Computed values

| Compound | Space group | Functional | Computed band gap Eg [eV] | measured |
|---|---|---|---|---|
| Cu₂CdSiS₄ | Pc, #7 | an optimally tuned hybrid with spin-orbit coupling | 2.8 | Cu2CdSiS4 (orthorhombic, Pmn21): band gap = 2.45 eV |
| Ni₇Ga₂O₁₀ | P-1, #2 | HSE06 | 3.9 | - |
| BaGa2Te4 | P422 | DD-r2SCANH with spin-orbit coupling | 1.2 | - |
| K₂Ag₈MnAl₅F₂₈ | P2/m, #10 | HSE06 | 3.2 | - |